First-principles data

1. amorphous Ga-Zn oxide (Ga:Zn = 5:1), Ga atom (neighbours O at 1.89, 1.90, 1.92, 2.04 and 2.07 Å; nearest metal Ga at 2.93 Å; 4.33 Å from the defect) at an O vacancy (charge +1; the missing O was bonded to 3 Ga; nearest metals Ga at 1.8 Å, Ga at 2.0 Å, Ga at 2.3 Å, Ga at 3.2 Å and Ga at 3.7 Å): DFT-r2SCAN (remark: a learned potential made the glass; this form is never the stable one in HSE06) s-projected atomic spin population (PAW sphere) 0.003 electrons, n$_{p}$↑ − n$_{p}$↓ within the atomic PAW sphere 0.003 electrons, l = 2 spin population in the atom's PAW augmentation sphere 0.001 electrons
2. amorphous Ga-Zn mixed oxide with a molar Ga-to-Zn ratio of 1:1, Zn atom (neighbours O at 1.85, 1.95 and 1.96 Å; nearest metal Ga at 3.01 Å; 2.14 Å from the defect) at an O vacancy (charge +1; the missing O was bonded to 1 Ga and 2 Zn; nearest metals Ga at 1.7 Å, Zn at 2.0 Å, Zn at 2.1 Å, Zn at 2.9 Å and Zn at 3.8 Å): HSE06 on r2SCAN geometries (remark: a learned potential made the glass; this form is never the stable one in HSE06) s-projected atomic spin population (PAW sphere) 0.001 electrons, n$_{p}$↑ − n$_{p}$↓ within the atomic PAW sphere 0.011 electrons, l = 2 spin population in the atom's PAW augmentation sphere 0.012 electrons
3. InGaZnO$_{4}$ quenched into the amorphous state at 3 K ps⁻¹, O atom (neighbours Ga at 1.90 Å (which has 3 O), Zn at 1.95 Å (4 O), Zn at 2.02 Å (4 O), Zn at 2.04 Å (4 O); 2.84 Å from the defect) at an O vacancy (charge +1; the missing O was bonded to 1 Ga and 3 Zn; nearest metals Ga at 1.8 Å, Zn at 2.1 Å, Zn at 2.9 Å, Zn at 3.1 Å and Ga at 3.3 Å): DFT-r2SCAN (remark: a learned potential made the glass; it may ionize in a larger cell; this form is never the stable one in HSE06) s-projected atomic spin population (PAW sphere) 0.007 electrons, n$_{p}$↑ − n$_{p}$↓ within the atomic PAW sphere 0.058 electrons
4. a-InGaZnO (In:Ga:Zn = 2:1:2), In atom (neighbours O at 2.02, 2.03, 2.14 and 2.22 Å; nearest metal Zn at 2.97 Å; 2.06 Å from the defect) at an O vacancy (charge +1; the missing O was bonded to 1 In, 1 Ga and 1 Zn; nearest metals Ga at 1.7 Å, Zn at 1.9 Å, In at 2.1 Å, Zn at 3.3 Å and In at 3.4 Å): LAK on r2SCAN geometries (remark: a learned potential made the glass; this form is never the stable one in HSE06) s-projected atomic spin population (PAW sphere) 0.016 electrons, n$_{p}$↑ − n$_{p}$↓ within the atomic PAW sphere 0.024 electrons, l = 2 spin population in the atom's PAW augmentation sphere 0.010 electrons
5. amorphous In-Zn mixed oxide with a molar In-to-Zn ratio of 1:1, Zn atom (neighbours O at 1.90, 2.01, 2.02 and 2.05 Å; nearest metal In at 2.97 Å; 4.91 Å from the defect) at an O vacancy (charge +1; the missing O was bonded to 1 In and 3 Zn; nearest metals In at 1.7 Å, Zn at 2.2 Å, Zn at 2.4 Å, Zn at 2.9 Å and Zn at 3.3 Å): LAK on r2SCAN geometries (remark: a learned potential made the glass; it may ionize in a larger cell; this form is never the stable one in HSE06) s-projected atomic spin population (PAW sphere) 0.002 electrons, n$_{p}$↑ − n$_{p}$↓ within the atomic PAW sphere 0.002 electrons, l = 2 spin population in the atom's PAW augmentation sphere 0.002 electrons
6. a-InGaZnO (In:Ga:Zn = 2:1:1), O atom (neighbours In at 2.17 Å (which has 5 O), In at 2.21 Å (5 O), In at 2.21 Å (5 O), In at 2.25 Å (6 O); 2.99 Å from the defect) at an O vacancy (charge +1; the missing O was bonded to 1 In, 1 Ga and 1 Zn; nearest metals Zn at 1.7 Å, Ga at 2.0 Å, In at 2.2 Å, Ga at 2.8 Å and Zn at 3.5 Å): HSE06 on r2SCAN geometries (remark: a learned potential made the glass; it may ionize in a larger cell; this form is never the stable one in HSE06) s-projected atomic spin population (PAW sphere) 0.004 electrons, n$_{p}$↑ − n$_{p}$↓ within the atomic PAW sphere 0.038 electrons
7. amorphous In-Ga-Zn oxide (In:Ga:Zn = 1:4:1), O atom (neighbours Ga at 1.82 Å (which has 4 O), Ga at 1.89 Å (4 O), In at 2.31 Å (4 O); 2.71 Å from the defect) at an O vacancy (charge +1; the missing O was bonded to 1 In and 2 Ga; nearest metals In at 1.2 Å, Ga at 2.6 Å, Ga at 3.1 Å, Ga at 3.3 Å and Zn at 3.4 Å): LAK on r2SCAN geometries (remark: a learned potential made the glass; this form is never the stable one in HSE06) s-projected atomic spin population (PAW sphere) 0.011 electrons, n$_{p}$↑ − n$_{p}$↓ within the atomic PAW sphere 0.061 electrons
8. amorphous In-Ga mixed oxide with a molar In-to-Ga ratio of 1:5, In atom (neighbours O at 2.08, 2.11, 2.15, 2.19 and 2.44 Å; nearest metal Ga at 3.15 Å; 4.59 Å from the defect) at an O vacancy (charge +1; the missing O was bonded to 4 Ga; nearest metals Ga at 1.9 Å, Ga at 2.1 Å, Ga at 2.4 Å, Ga at 2.4 Å and Ga at 3.2 Å): LAK on r2SCAN geometries (remark: a learned potential made the glass; this form is never the stable one in HSE06) s-projected atomic spin population (PAW sphere) 0.007 electrons, n$_{p}$↑ − n$_{p}$↓ within the atomic PAW sphere 0.003 electrons, l = 2 spin population in the atom's PAW augmentation sphere 0.001 electrons
9. a-InGaZnO (In:Ga:Zn = 1:1:2), In atom (neighbours O at 2.11, 2.11, 2.11 and 2.17 Å; nearest metal Zn at 3.07 Å; 2.05 Å from the defect) with the most spin in its sphere at an O vacancy (charge +1; the missing O was bonded to 1 In, 1 Ga and 2 Zn; nearest metals Zn at 1.8 Å, In at 2.0 Å, Zn at 2.3 Å, Ga at 2.5 Å and Zn at 3.2 Å): HSE06 on r2SCAN geometries (remark: a learned potential made the glass; it may ionize in a larger cell; this form is never the stable one in HSE06) s-projected atomic spin population (PAW sphere) 0.092 electrons, n$_{p}$↑ − n$_{p}$↓ within the atomic PAW sphere 0.041 electrons, l = 2 spin population in the atom's PAW augmentation sphere 0.012 electrons
10. amorphous In-Ga-Zn oxide (In:Ga:Zn = 1:1:4), In atom (neighbours O at 2.06, 2.08 and 2.08 Å; nearest metal Zn at 3.07 Å; 1.89 Å from the defect) with the most spin in its sphere at an O vacancy holding one H (charge 0; as H on metal; the missing O was bonded to 2 In and 2 Zn; nearest metals In at 1.9 Å, In at 2.2 Å, Zn at 2.3 Å, Zn at 2.5 Å and In at 3.5 Å): LAK on r2SCAN geometries (remark: a learned potential made the glass; it may ionize in a larger cell; this form is never the stable one in HSE06) s-projected atomic spin population (PAW sphere) 0.081 electrons, n$_{p}$↑ − n$_{p}$↓ within the atomic PAW sphere 0.077 electrons, l = 2 spin population in the atom's PAW augmentation sphere 0.008 electrons
11. amorphous In-Zn mixed oxide with a molar In-to-Zn ratio of 1:2, O atom (neighbours Zn at 1.98 Å (which has 4 O), Zn at 2.01 Å (4 O), In at 2.15 Å (5 O), In at 2.33 Å (4 O); 3.18 Å from the defect) at an O vacancy (charge +1; the missing O was bonded to 1 In and 3 Zn; nearest metals Zn at 1.9 Å, Zn at 2.5 Å, In at 2.5 Å, Zn at 2.7 Å and Zn at 3.0 Å): LAK on r2SCAN geometries (remark: a learned potential made the glass; this form is never the stable one in HSE06) s-projected atomic spin population (PAW sphere) 0.010 electrons, n$_{p}$↑ − n$_{p}$↓ within the atomic PAW sphere 0.096 electrons
12. a-InGaZnO (In:Ga:Zn = 2:3:1), O atom (neighbours Zn at 1.92 Å (which has 4 O), Ga at 2.12 Å (4 O), In at 2.15 Å (6 O), In at 2.25 Å (6 O); 2.8 Å from the defect) at an O vacancy (charge +1; the missing O was bonded to 1 In and 2 Ga; nearest metals Ga at 1.9 Å, In at 2.6 Å, Ga at 2.8 Å, In at 3.2 Å and Ga at 3.5 Å): DFT-r2SCAN (remark: a learned potential made the glass; it may ionize in a larger cell; this form is never the stable one in HSE06) s-projected atomic spin population (PAW sphere) 0.009 electrons, n$_{p}$↑ − n$_{p}$↓ within the atomic PAW sphere 0.023 electrons
13. amorphous Ga-Zn oxide (Ga:Zn = 2:1), Ga atom (neighbours O at 1.81, 1.87 and 1.93 Å; nearest metal Zn at 3.01 Å; 1.92 Å from the defect) with the most spin in its sphere at an O vacancy (charge +1; the missing O was bonded to 2 Ga and 1 Zn; nearest metals Zn at 1.9 Å, Ga at 1.9 Å, Ga at 2.5 Å, Ga at 3.1 Å and Ga at 3.2 Å): HSE06 on r2SCAN geometries (remark: a learned potential made the glass; this form is never the stable one in HSE06) s-projected atomic spin population (PAW sphere) 0.095 electrons, n$_{p}$↑ − n$_{p}$↓ within the atomic PAW sphere 0.096 electrons, l = 2 spin population in the atom's PAW augmentation sphere 0.010 electrons
14. a-InGaZnO (In:Ga:Zn = 4:1:1), Ga atom (neighbours O at 1.83, 1.84, 1.84 and 1.89 Å; nearest metal Zn at 2.98 Å; 2.34 Å from the defect) at interstitial H (charge 0; as H on metal; nearest metals Zn at 1.8 Å, Zn at 2.3 Å, Zn at 2.3 Å, Ga at 2.3 Å and Ga at 2.5 Å): HSE06 on r2SCAN geometries (remark: a learned potential made the glass; the structure isn't a minimum in HSE06; this form is never the stable one in HSE06) s-projected atomic spin population (PAW sphere) -0.003 electrons, n$_{p}$↑ − n$_{p}$↓ within the atomic PAW sphere -0.004 electrons, l = 2 spin population in the atom's PAW augmentation sphere 0.003 electrons
15. a-Ga$_{2}$O$_{3}$, O atom (neighbours Ga at 1.89 Å (which has 5 O), Ga at 1.89 Å (4 O), Ga at 1.94 Å (4 O); 2.77 Å from the defect) at an O vacancy (charge +1; the missing O was bonded to 3 Ga; nearest metals Ga at 1.7 Å, Ga at 2.1 Å, Ga at 2.4 Å, Ga at 2.6 Å and Ga at 3.3 Å): LAK on r2SCAN geometries (remark: a learned potential made the glass; this form is never the stable one in HSE06) s-projected atomic spin population (PAW sphere) 0.008 electrons, n$_{p}$↑ − n$_{p}$↓ within the atomic PAW sphere 0.055 electrons
16. a-InGaZnO (In:Ga:Zn = 1:3:6), Zn atom (neighbours O at 1.90, 1.95, 2.05 and 2.07 Å; nearest metal Zn at 2.83 Å; 4.55 Å from the defect) at an O vacancy (charge +1; the missing O was bonded to 1 In, 2 Ga and 1 Zn; nearest metals Ga at 1.7 Å, Zn at 2.2 Å, In at 2.6 Å, Ga at 2.8 Å and Ga at 3.1 Å): HSE06 on r2SCAN geometries (remark: a learned potential made the glass; this form is never the stable one in HSE06) s-projected atomic spin population (PAW sphere) 0.004 electrons, n$_{p}$↑ − n$_{p}$↓ within the atomic PAW sphere 0.002 electrons, l = 2 spin population in the atom's PAW augmentation sphere 0.001 electrons